Simulation summary

ωB97M-V//ωB97X-D3(BJ) run on gaseous Cr(C2Me2)(CO)4, name: (2-butyne)tetracarbonylchromium finished: Cr 3d share of the extra electron's orbital in the relaxed anion = 54 %, C 2p share of the extra electron's orbital in the relaxed anion = 26 %, O 2p share of the extra electron's orbital in the relaxed anion = 9 %, C 2s share of the extra electron's orbital in the relaxed anion = 5 %, root-mean-square radius of the extra electron's orbital in the relaxed anion = 1.8 Å